DFT results

When the (010) surface of C7H7KO6S (P-1) (ending in H over O) is calculated with r2SCAN+rVV10, the isotropic surface stress f (tensile positive) is 0.4 N/m.
We ran DFT-r2SCAN on the (001) surface of InSe (I4/mmm) (ending in In over Se) and found that its isotropic surface stress f (tensile positive) is 1.5 N/m.
When the (1 0 0) Y3Ni4Al2 surface (C2/m) (terminated by half a layer of Y over Ni) is calculated with DFT-r2SCAN, the isotropic surface stress f (tensile positive) is 0.7 N/m.
When the (1 1 -1) V2Te9 surface (C2/c) (terminated by Te over Te and Te) is calculated with r2SCAN+rVV10, the isotropic surface stress f (tensile positive) is 0.2 N/m.